DFT results

Crystal	Space group	Case	Method	Remark	Result
Ag4CaAs2 (silver calcium arsenide)	R-3m, #166	-	HSE06	-	formation energy from the elements -0.36 eV per atom
Cd5HgZn2Se8 (cadmium mercury zinc selenide)	P3m1, #156	-	PET-OMAD-S (machine-learned potential)	-	average volume per atom 26.8 Å³ per atom
MgHg2Sn2Se5 (magnesium mercury tin selenide)	R3m, #160	-	r2SCAN	doubtful: two programs disagree under PBEsol	lattice constant c 50.37 angstrom
ScTiNi4 intermetallic	F-43m, #216	-	optB88-vdW	-	N(E) within ~0.2 eV of EF 1.013 states/eV per atom
chromium gallium carbide	C2/m, #12	-	HSE06	-	N(E) within ~0.2 eV of EF 0.179 states/eV per atom; spin polarization P close to the Fermi level 15.70 %; largest local magnetic moment (spin contribution) 2.786 μ_B
PdPtAgIn intermetallic	I4/mmm, #139	-	r2SCAN	-	average volume per atom 16.8 Å³ per atom
Sr2RhZn intermetallic	R3m, #160	-	LDA	doubtful	⟨vF⟩ 4.398 10⁵ m/s
Ga2CuAgS2Te2	C2, #5	-	HSE06	-	volumetric mass density 5.336 g cm⁻³; mean NN distance 2.440 angstrom; unit cell dimension a 8.266 angstrom; b-axis lattice constant 11.30 angstrom; lattice constant c 5.785 angstrom; conventional unit cell angle β 133.5 degrees
PtCuAgZn	P4mm	-	AM05	-	N(E) within ~0.2 eV of EF 0.270 states/eV per atom; ⟨vF⟩ 9.300 10⁵ m/s
RhCu3 intermetallic	I4/mmm, #139	-	r2SCAN	doubtful	unscreened plasma energy averaged over polarisation directions 2.186 eV; ħω_p,ab 2.291 eV; Drude ħω_p (c-axis component) 1.958 eV
MnAu5 intermetallic	P-62m, #189	sheared by +2.25% between the [0001] and [1-100] axes	MS-PBEl	-	N(E) within ~0.2 eV of EF 0.348 states/eV per atom; spin polarization P close to the Fermi level -18.33 %; largest local magnetic moment (spin contribution) 4.250 μ_B
RbCrS2 (rubidium chromium sulfide)	R3m, #160	-	HSE06	-	largest local magnetic moment (spin contribution) 3.053 μ_B
TiW2Nb3C3	R3	-	PBEsol	-	average volume per atom 13.0 Å³ per atom
Ag4H3F	I4/mmm	-	HSE06	without LO-TO splitting	highest phonon wavenumber at q = 0 (without LO–TO splitting) 1723 cm⁻¹
Mg2SiSn	I4/mmm, #139	-	PBEsol	-	direction-averaged ρλ 8.118 10⁻¹⁶ Ω m²; basal-plane ρλ 7.271 10⁻¹⁶ Ω m²; c-axis resistivity scaling figure of merit (ρ0λ) 10.58 10⁻¹⁶ Ω m²; Hill-averaged Poisson ratio 0.416
Bi3SbNb4O16	P1, #1	-	r2SCAN	-	formation energy from the elements -2.29 eV per atom